DFT results

Y2O2Se (I4/mmm) | HSE03+SOC | theoretical band gap: 2.8 eV
L12 TaCo3 (Pm-3m), chromium on the cobalt site, on 1 of 24 sublattice sites | PET-OMat-S (machine-learned potential) | substitution energy: 1.0 eV
HfNi6Ge6 (10-11) (P6/mmm), 7.6 Å thick layer | PBEsol | surface energy: 1.5 J/m2
Cu6ZnO8 (Fm-3m) | r²SCAN | lattice constant a: 9.024 Å | density: 5.195 g/cm³ | mean distance to the nearest neighbour: 1.905 Å | mean distance from Cu to its 4 nearest neighbours: 1.883 Å
CoAgCu6 (P4/mmm), neutral cobalt antisite on the copper site (next to 4 Co and 8 Cu), 32-atom host supercell | PBEsol+DMFT | largest lasting moment of a d shell in the paramagnet: 1.422 μB | largest instantaneous moment of a d shell: 1.775 μB
In7GaP6Sb2 (Cm), germanium on the indium site (site 4 of 5), on 1 of 14 sublattice sites | HSE06 | theoretical widest gap near the Fermi level: 0.579 eV | theoretical gap between filled and empty levels: 0.000 eV
CsNiBr3 (11-20) (P63/mmc), 11.1 Å thick layer | r²SCAN | theoretical band gap: 1.3 eV
Ca4GeSe5 (I4) | r²SCAN | hole mass (harmonic mean over directions): 0.733 m_e
Na2GaAlO4 (I-4) | PBEsol | mean electronic relative permittivity: 2.894 | long-wavelength refractive index (mean over directions): 1.701 | birefringence (extraordinary less ordinary index): 0.028
Cu3Au-type PtCu3, vanadium on the platinum site, on 1 of 8 sublattice sites | HSE12s | density of states within about 0.4 eV of the Fermi level: 0.215 states/eV per atom | spin polarisation near the Fermi level: -4.38 % | largest spin moment on one atom: 2.512 μB
Li2NbF6 (10-10) (P-31m), 12.8 Å thick layer | LDA | density of states within about 0.2 eV of the Fermi level: 1.488 states/eV per atom
ordered InAs0.8Sb0.2 (I-4) | MACE-MPA-0 (machine-learned potential) | formation energy: -0.2 eV/atom
NiAu2 (110) (I4/mmm), 4.0 Å thick layer | LDA | density of states within about 0.2 eV of the Fermi level: 1.542 states/eV per atom | spin polarisation near the Fermi level: -68.78 % | largest spin moment on one atom: 0.445 μB
Mg4Sn3 (Immm) | HSE06 (remark: doubtful: it includes the strain energy of another functional's geometry) | formation energy: -0.1 eV/atom
HfTaAl4 (F-43m), neutral aluminum antisite on the tantalum site, 24-site supercell, all Δμ = 0 relative to the elemental phases | LDA (remark: doubtful: it includes the strain energy of another functional's geometry) | formation energy: 1.2 eV
ordered GaSe0.75S0.25 (Cm), sheet, thickness of 2 layers | PET-OMat-S+D3(BJ) (machine-learned potential) | cleavage energy: 0.3 J/m2